First-principles data

Within rev-vdW-DF2, the HfMn4As2 (1 0 0) surface (space group P42/mnm) (10.4 Å film) (remark: doubtful) is found to have a WF of 4.49 eV.

The (001) surface of BaPtGa (space group P213) (13.6 Å film) was studied in HISS (remark: doubtful: it includes the strain energy of another functional's geometry), where its surface formation energy equals 0.78 J/m^2.